Computed values

When an ordered substitutional alloy with Zn occupying 1/16 of the Cu sites in Cu [Fm$\bar{3}$m] (neutral Cu15Zn cell of symmetry Im-3m) is calculated with r²SCAN, the mean a-axis lattice parameter in terms of the host cell is 3.586 Å.
When an ordered alloy with Mg on 1 of 16 Mo sites in Mo [Im-3m] (neutral Mo15Mg cell of symmetry Pm-3m) is calculated with r²SCAN, the mean a-axis lattice parameter in terms of the host cell is 3.154 Å.
When an ordered substitutional alloy with Si occupying 1/8 of the Ga sites in GaN [P6$_3$mc] (wurtzite structure, neutral Ga7SiN8 cell of symmetry P3m1) is calculated with r²SCAN, the mean a-axis lattice parameter in terms of the host cell is 3.177 Å and the mean cell parameter c, normalised to the host cell is 5.195 Å.